DFT results

At the PET-OMAD-S+D3(BJ) (machine-learned potential) level, Ir2S3 (iridium(III) sulfide) (Pbcn, No. 60) shows a volume per atom of 15.1 Å3/atom.
At the r²SCAN level, Sc6SiSe5 (C2/m, No. 12) shows a volume per atom of 20.5 Å3/atom.
At the PBEsol level, SmCoSb2 (P4/nmm, No. 129) shows a volume per atom of 22.4 Å3/atom.
According to r2SCAN+D3(BJ)+SOC, MgLaZnIn (F-43m, No. 216) has a volume per atom of 24.0 Å3/atom.
At the r²SCAN level, SiTe2 (silicon ditelluride) (P41212, No. 92) (remark: doubtful: two programs disagree under PBEsol) shows a volume per atom of 34.2 Å3/atom.
At the PET-MAD-S 1.6 (machine-learned potential) level, La2SnGe2 (P4/mbm) shows a volume per atom of 26.3 Å3/atom.
At the PET-MAD-S 1.6 (machine-learned potential) level, AgAu3Hg4Se3S (P1, No. 1) shows a volume per atom of 26.4 Å3/atom.
According to HISS, half-Heusler TiPtGe has a volume per atom of 17.2 Å3/atom.
According to PBEsol, LaNi2GeSb (P4/nmm) has a volume per atom of 18.1 Å3/atom.
According to r²SCAN, SrPt2CuGa (I-4m2) has a volume per atom of 19.4 Å3/atom.
According to rev-vdW-DF2, K2RuOsO2Cl8 (P-1, No. 2) (remark: doubtful: it relaxed to a cell whose proportions differ from the given one's by over 8%) has a volume per atom of 21.9 Å3/atom.
At the PET-OMat-S (machine-learned potential) level, ZrCuSiAs (P4/nmm, No. 129) shows a volume per atom of 16.3 Å3/atom.
According to r2SCAN+D3(BJ)-ATM+SOC, SiSbSe3 (R-3, No. 148) has a volume per atom of 26.6 Å3/atom.
At the r²SCAN level, Mg3Ir2PtIn3 (P-62m, No. 189) shows a volume per atom of 17.7 Å3/atom.
According to PBEsol, IrRh2In3 (Cmmm, No. 65) has a volume per atom of 16.3 Å3/atom.
According to MACE-MPA-0+D3(BJ) (machine-learned potential), Cs2MgBr3Cl (Immm, No. 71) has a volume per atom of 34.9 Å3/atom.
At the PBEsol level, Be3ZnTe3S (R3m, No. 160) shows a volume per atom of 21.3 Å3/atom.
At the Stillinger-Weber (force field) level, Cd4S3Te (Cm, No. 8) shows a volume per atom of 26.9 Å3/atom.
According to r2SCAN+D3(BJ), ZrTaSe2Te2 (C2/m) has a volume per atom of 26.1 Å3/atom.
According to r²SCAN, YSc3BiTe3 (Amm2, No. 38) has a volume per atom of 27.0 Å3/atom.
At the r²SCAN level, NbTa8 (I4/mmm, No. 139) shows a volume per atom of 18.1 Å3/atom.
According to MACE-MPA-0 (machine-learned potential), TaVW4Mo2 (P-4m2, No. 115) has a volume per atom of 15.9 Å3/atom.
At the HSEsol level, MgScPd6 (P4/mmm, No. 123) shows a volume per atom of 15.1 Å3/atom.
According to HSE06, V2Pd (P4/nmm, No. 129) has a volume per atom of 13.7 Å3/atom.
At the r²SCAN level, MoRu3Al2 (P4/mmm) shows a volume per atom of 13.8 Å3/atom.
According to PBEsol, Pd6Ge2As (P-62m, No. 189) has a volume per atom of 14.8 Å3/atom.
At the PBEsol level, CsRb3Sc4S8 (R3m) shows a volume per atom of 24.0 Å3/atom.
At the PBEsol level, CdHgSeTe (Cm, No. 8) shows a volume per atom of 31.5 Å3/atom.
At the HSE06 level, Y2Sc2BiTe3 (Cmmm, No. 65) shows a volume per atom of 27.7 Å3/atom.
According to SevenNet-l3i5 (machine-learned potential), FeCo4 (R-3m, No. 166) has a volume per atom of 10.7 Å3/atom.
At the rVV10 level, Ti2SbTe2 (R-3m, No. 166) shows a volume per atom of 26.0 Å3/atom.
At the r2SCAN+D3(BJ) level, Au2SnSb2 (R-3m, No. 166) shows a volume per atom of 23.6 Å3/atom.